Computed values

| Compound | Space group | Case | Theory | Result | measured |
|---|---|---|---|---|---|
| PbBiO2I | Cmcm | - | HSE06 with spin-orbit coupling | theoretical energy gap 2.51 eV | PbBiO2I (I4/mmm): band gap 1.9 eV |
| titanium dioxide | P2_1/c | - | the learned potential PET-MAD, at its own relaxed structure and not DFT's | average atomic volume at the MLIP-relaxed geometry 10.28 A^3/atom; MLIP formation energy of the MLIP-relaxed structure -3.327 eV atom⁻¹; energy above hull after MLIP-only relaxation 14 meV per atom | - |
| CuAu3S2 | R-3m | - | DD-r2SCANH with spin-orbit coupling | theoretical energy gap 2.61 eV | - |
| TmAu2 | I4/mmm | - | PBE | shear modulus μ 41.9 GPa; E-modulus 111 GPa | - |
| tetragonal CsN3 | I4/mcm | - | r2SCAN | ρ 3.33 g/cm³; energy relative to competing phases -12 meV per atom | density 3.5 g/cm³ (approximate) |
| GdPtZn | Pnma | - | PBE | max. atomic moment 6.95 μB; magnetization 0.00 T; absolute spin polarisation at the Fermi level 0.0 %; E(lowest non-FM order) − E(FM) -4 meV per magnetic atom | - |
| Pt2AgAu | R-3m | - | r2SCAN | theoretical energy gap 0.00 eV | - |
| ZnMnF4 | I4_1md | element: Mn | r2SCAN+U+V | average linear-response Hubbard U (r2SCAN) 4.83 eV; metal–ligand ⟨V⟩ (LR, r2SCAN) 1.21 eV | - |